Q: What does HSE06 give for a Si vacancy with added H near the interface of pseudomorphic Si0.75Ge0.25 on Si(001) (3.4 Å into the Si0.75Ge0.25 from interface 1) (remark: one site in one model; not checked against measurements)?
A: The binding energy (positive if bound) relative to interstitial H 8.3 Å into the Si0.75Ge0.25 (Fermi level at mid-gap of Si0.75Ge0.25) is 2.16 eV and the binding energy (positive if bound) relative to interstitial H 8.3 Å into the Si0.75Ge0.25 (Fermi level at the CBM of Si0.75Ge0.25) is 1.26 eV.